Calculations on the point defect Si(i) in Si (net spin 0 μB at charge +2 and 1 μB at charge +1) with HISS (remark: one charge is never the lowest (negative U); such values missed their lab check) yield a relaxation energy in charge state +2, from the equilibrium geometry of charge state +1 of 0.43 eV, a HR factor, q = +2, starting at the q = +1 geometry of 22, an effective harmonic phonon energy of the q = +2 potential energy curve in the +2/+1 configuration coordinate diagram of 19 meV, an effective harmonic phonon energy of the q = +1 potential energy curve in the +2/+1 configuration coordinate diagram of 20 meV and a photoluminescence linewidth at 0 K for recombination of a valence-band hole with the defect in charge state +1 of 0.21 eV.
Calculations on V(O)–Ca(Hf) in monoclinic HfO2 (P21/c) (on the O site with 3 Hf neighbours at a mean 2.08 Å, net spin 0 μB at charge +2 and 1 μB at charge +1, in a metastable form at charge +2) with DFT-HSE06 (remark: may be a broken-symmetry spin state; one charge is never the lowest (negative U); from an extrapolated curve; such values missed their lab check) yield a relaxation energy in charge state +2, from the equilibrium geometry of charge state +1 of 1.04 eV and a HR factor, q = +2, starting at the q = +1 geometry of 34.
With HISS, we obtain for the point defect Sc(Si) in 3C-SiC (F-43m) (net spin 1 μB at charge 0 and 0 μB at charge -1) (remark: such values missed their lab check) a relaxation energy in charge state 0, from the equilibrium geometry of charge state -1 of 0.52 eV, a HR factor, q = 0, starting at the q = -1 geometry of 9.1, an effective harmonic phonon energy of the q = 0 potential energy curve in the 0/-1 configuration coordinate diagram of 53 meV, a relaxation energy in charge state -1, from the equilibrium geometry of charge state 0 of 0.57 eV, a HR factor, q = -1, starting at the q = 0 geometry of 9.7 and an effective harmonic phonon energy of the q = -1 potential energy curve in the 0/-1 configuration coordinate diagram of 54 meV.
Calculations on N on O's site next to Sn on In's site in InGaZnO4 (P2/m) (with its cations ordered, on the In site with 6 O neighbours at a mean 2.19 Å and the O site with 3 In + 1 Zn neighbours at a mean 2.12 Å, net spin 2 μB at charge +2 and 1 μB at charge +1, in a metastable form at charge +1) with HISS (remark: one charge is never the lowest (negative U); the pair isn't bound at some charges; such values missed their lab check) yield a relaxation energy in charge state +2, from the equilibrium geometry of charge state +1 of 1.07 eV, a HR factor, q = +2, starting at the q = +1 geometry of 39, an effective harmonic phonon energy of the q = +2 potential energy curve in the +2/+1 configuration coordinate diagram of 23 meV, a relaxation energy in charge state +1, from the equilibrium geometry of charge state +2 of 1.33 eV, a HR factor, q = +1, starting at the q = +2 geometry of 40 and an effective harmonic phonon energy of the q = +1 potential energy curve in the +2/+1 configuration coordinate diagram of 29 meV.
With DFT-HSE06, we obtain for interstitial W in alpha-Al2O3 (R-3c) (net spin 2 μB at charge +2 and 1 μB at charge +1) (remark: such values missed their lab check) a relaxation energy in charge state +2, from the equilibrium geometry of charge state +1 of 1.11 eV, a HR factor, q = +2, starting at the q = +1 geometry of 13, an effective harmonic phonon energy of the q = +2 potential energy curve in the +2/+1 configuration coordinate diagram of 77 meV, a relaxation energy in charge state +1, from the equilibrium geometry of charge state +2 of 1.10 eV, a HR factor, q = +1, starting at the q = +2 geometry of 13 and an effective harmonic phonon energy of the q = +1 potential energy curve in the +2/+1 configuration coordinate diagram of 76 meV.
With DFT-HSE06, we obtain for the point defect H(i) in C-type Y2O3 (net spin 1 μB at charge 0 and 0 μB at charge -1, in a metastable form at charge 0) (remark: one charge is never the lowest (negative U); such values missed their lab check) a relaxation energy in charge state 0, from the equilibrium geometry of charge state -1 of 1.25 eV, a HR factor, q = 0, starting at the q = -1 geometry of 35, an effective harmonic phonon energy of the q = 0 potential energy curve in the 0/-1 configuration coordinate diagram of 31 meV, a relaxation energy in charge state -1, from the equilibrium geometry of charge state 0 of 1.49 eV, a HR factor, q = -1, starting at the q = 0 geometry of 39 and an effective harmonic phonon energy of the q = -1 potential energy curve in the 0/-1 configuration coordinate diagram of 34 meV.
With DFT-r2SCAN, we obtain for F(i)–Li(Ga) in GaN (net spin 1 μB at charge -2 and 0 μB at charge -3) (remark: the pair isn't bound at some charges; such values missed their lab check) a relaxation energy in charge state -2, from the equilibrium geometry of charge state -3 of 0.71 eV, a HR factor, q = -2, starting at the q = -3 geometry of 20, an effective harmonic phonon energy of the q = -2 potential energy curve in the -2/-3 configuration coordinate diagram of 31 meV, a relaxation energy in charge state -3, from the equilibrium geometry of charge state -2 of 1.00 eV, a HR factor, q = -3, starting at the q = -2 geometry of 25 and an effective harmonic phonon energy of the q = -3 potential energy curve in the -2/-3 configuration coordinate diagram of 36 meV.
Calculations on the point defect Os(Al) in AlN (net spin 3 μB at charge -2 and 2 μB at charge -3) with DFT-r2SCAN (remark: such values missed their lab check) yield a relaxation energy in charge state -2, from the equilibrium geometry of charge state -3 of 0.88 eV, a HR factor, q = -2, starting at the q = -3 geometry of 35, an effective harmonic phonon energy of the q = -2 potential energy curve in the -2/-3 configuration coordinate diagram of 20 meV, a relaxation energy in charge state -3, from the equilibrium geometry of charge state -2 of 0.92 eV, a HR factor, q = -3, starting at the q = -2 geometry of 31 and an effective harmonic phonon energy of the q = -3 potential energy curve in the -2/-3 configuration coordinate diagram of 24 meV.
With DFT-HSE06, we obtain for Cu(i)–C(O) in quartz (SiO2) (P3221) (net spin 1 μB at charge 0 and 0 μB at charge -1, in a metastable form at charge 0) (remark: such values missed their lab check) a relaxation energy in charge state 0, from the equilibrium geometry of charge state -1 of 1.35 eV and a relaxation energy in charge state -1, from the equilibrium geometry of charge state 0 of 1.24 eV.
Calculations on the point defect N(i) in C (Fd-3m) (net spin 1 μB at charge 0 and 0 μB at charge -1) with HISS (remark: such values missed their lab check) yield a relaxation energy in charge state 0, from the equilibrium geometry of charge state -1 of 0.06 eV, a HR factor, q = 0, starting at the q = -1 geometry of 0.64, an effective harmonic phonon energy of the q = 0 potential energy curve in the 0/-1 configuration coordinate diagram of 95 meV, a relaxation energy in charge state -1, from the equilibrium geometry of charge state 0 of 0.06 eV, a HR factor, q = -1, starting at the q = 0 geometry of 0.64 and an effective harmonic phonon energy of the q = -1 potential energy curve in the 0/-1 configuration coordinate diagram of 94 meV.